1. Sr2FeO3F (P4/mmm): r²SCAN+U density 4.96 g/cm^3, decomposition energy ΔEd (compound minus competing phases) 76 meV/atom
2. LiBH4 (P42/nmc): r²SCAN+rVV10 density 0.81 g/cm^3, decomposition energy ΔEd (compound minus competing phases) 27 meV/atom, atomization energy per atom 3.22 eV atom⁻¹ [expt.: LiBH4 (phase not stated): density 0.66 g/cm³ (298 K, orthorhombic)]
3. Mn3O2F4 (P41212): r²SCAN+U density 4.36 g/cm^3, decomposition energy ΔEd (compound minus competing phases) 45 meV/atom, density of states at the Fermi level 0.06 per eV per atom
4. MnCoSn (P63/mmc): PBE density 8.69 g/cm^3, decomposition energy ΔEd (compound minus competing phases) 118 meV/atom, atomization energy per atom 3.97 eV atom⁻¹, density of states at the Fermi level 0.93 per eV per atom [expt.: density 9.17 g/cm³ (Ni2In type, 295 K, X-ray density, X-ray powder diffraction)]
5. FeB (Cmcm): r²SCAN density 6.87 g/cm^3, decomposition energy ΔEd (compound minus competing phases) -52 meV/atom, atomization energy per atom 5.69 eV atom⁻¹, density of states at the Fermi level 0.46 per eV per atom [expt.: FeB (orthorhombic, Pnma): density 6.7 g/cm³]
6. Cr3C (Pnma): PBE density 7.16 g/cm^3, decomposition energy ΔEd (compound minus competing phases) 12 meV/atom, atomization energy per atom 5.14 eV atom⁻¹, density of states at the Fermi level 0.76 per eV per atom
7. MgPt2Bi2 (I4/mmm): r²SCAN density 12.86 g/cm^3, decomposition energy ΔEd (compound minus competing phases) 153 meV/atom, atomization energy per atom 3.90 eV atom⁻¹, density of states at the Fermi level 0.45 per eV per atom
8. SrAu2Zn2 (I4/mmm): r²SCAN density 9.55 g/cm^3, atomization energy per atom 2.81 eV atom⁻¹, density of states at the Fermi level 0.403 per eV per atom
9. Rb2CuInCl6 (Cmc21), spin-paired calculation: r²SCAN+rVV10 density 3.64 g/cm^3, atomization energy per atom 3.29 eV atom⁻¹
10. Hg3Te2I2 (I213): r²SCAN+rVV10 density 7.40 g/cm^3, decomposition energy ΔEd (compound minus competing phases) -46 meV/atom, atomization energy per atom 1.73 eV atom⁻¹ [expt.: Hg3Te2I2 (phase not stated): density 7.08 g/cm³ (powder)]
11. NaH2P3O6F6 (P1): r²SCAN+rVV10 density 2.31 g/cm^3, atomization energy per atom 4.54 eV atom⁻¹
12. Na4(CO3)F2 (C2): r²SCAN density 2.55 g/cm^3, decomposition energy ΔEd (compound minus competing phases) 45 meV/atom, atomization energy per atom 4.48 eV atom⁻¹